DFT results

| Formula | Symmetry | Method | Remark | Net moment [μB/atom] |
|---|---|---|---|---|
| hP16-tungsten triboride | - | r2SCAN meta-GGA | - | 0.00 |
| trigonal yttrium oxysulfide | - | r2SCAN meta-GGA | - | 0.00 |
| ScRhSi | Pnma | r2SCAN meta-GGA | - | 0.00 |
| CaRuF6 | R-3 | r2SCAN meta-GGA | the magnetic order is undecided | 0.25 |